HSE06 hybrid DFT gives BaLi$_{2}$SbP (I4mm) (fixed Li$_{2}$BaAsP cell) a computed lowest direct band-gap energy E$_{dir}$ of 0.577 eV.